Computed values

Crystal, Space group, Theory, Modulus of rigidity (Hill average) [GPa], Aggregate Young's modulus Y (VRH) [GPa], ω_max(Γ) of the simulation cell [cm-1], Configurational energy (C2/m ordering taken as zero) [meV/atom], Poisson's ratio (Hill), Longitudinal sound speed in the polycrystalline material [km s⁻¹]
Bi1 In2 Se1, Imma, PET-OMat-S (machine-learned potential), 14.54, 39.41, 131.8, 18.04, 0.355, 2.953